DFT results

crystal	case	method	remark	NQCC C_Q for ²H [MHz]	asymmetry parameter of the nuclear quadrupole interaction
amorphous In-Ga-Zn-O (In:Ga:Zn = 2:3:1)	H atom (neighbours Ga at 1.89 Å (which has 4 O), Ga at 1.97 Å (4 O), In at 1.99 Å (5 O); nearest O at 2.42 and 2.46 Å) at interstitial H (charge -1; as H on metal; nearest metals Ga at 1.9 Å, Ga at 2.0 Å, In at 2.0 Å, Zn at 2.6 Å and In at 3.3 Å)	LAK on r2SCAN geometries	such values missed their lab check, which had only other elements; a learned potential made the glass; usually not the lowest form at this charge	-0.037	0.58